Computed values

Compound & Space group & Case & Theory & Remark & Result & observed \\
\hline
Ta36N36H & Pm & no spin & r2SCAN & - & enthalpy of formation -1.3 eV per atom & - \\
tetragonal ordered Ge₀.₂Si₀.₈P & P4₂/m, #84 & - & r2SCAN & - & volume 27 Å^3/atom & - \\
monoclinic Cd₂Zn₂TeSe₃ & C2, #5 & - & r2SCAN+rVV10 & - & magnetic moment per atom 0.0 μB/atom & - \\
cubic Pt₂Ga & Fm3̄m, #225 & - & r2SCAN & - & enthalpy of formation -0.6 eV per atom & - \\
orthorhombic ThCu & Cmcm, #63 & - & r2SCAN & - & volume 23 Å^3/atom & - \\
monoclinic Cd₁₅Zn₁₆InPTe₃₁ & Cm, #8 & - & HSEsol & - & ρ 5.80 g/cm³ & - \\
monoclinic NiAlO(AsO₄) & C2/c, #15 & - & r2SCAN+U & the magnetic order is undecided & magnetic moment per atom 0.0 μB/atom & - \\
monoclinic Ni₇Ga₂O₁₀ & P2₁/m, #11 & (001) face & r2SCAN+U & - & surface energy γ 1.6 J/m2 & - \\
rhombohedral CrSn₆Ge₆Te₁₃ & R3, #146 & - & r2SCAN & - & bulk modulus B_0 32 GPa & - \\
BeAs2O6 & C2/c & - & r2SCAN+rVV10 & - & theoretical band gap 3.8 eV & - \\
orthorhombic AuGaS₂ & Ibam, #72 & - & HSE06 & - & theoretical band gap 1.4 eV & - \\
Ba3(AsO4)2 & R-3m & - & r2SCAN & - & dE_g/dT near 300 K (fixed lattice, r2SCAN phonons) -1.772 meV/K & - \\
domeykite (tricopper arsenide) & - & - & r2SCAN & - & enthalpy of formation 0.0 eV per atom & Cu3As (phase not stated): formation enthalpy = -11.7 kJ/mol (298 K) \\
monoclinic SnTa₂O₆ & C2, #5 & - & r2SCAN & - & ρ 7.50 g/cm³; E_coh 6.67 eV per atom & - \\
Ga4AsP3 & P-43m & - & r2SCAN & - & enthalpy of formation -0.5 eV per atom & - \\
triclinic Pb₃LaMo₄O₁₅N & P1, #1 & - & r2SCAN+rVV10 & - & volume 15 Å^3/atom & - \\